Sb-doped wurtzite GaN with Sb on 16.7% of cation sites (stress-free, one quasi-random Ga40Sb8N48 cell, uniform polarization reversal through the layered hexagonal structure) was studied in PBEsol (remark: not checked against measurements; an electronic state is unsure; a structure has almost no gap, so the k-mesh may be too coarse), where its E_reversed − E_initial (dopants fixed in place) equals 9.8 meV per formula unit.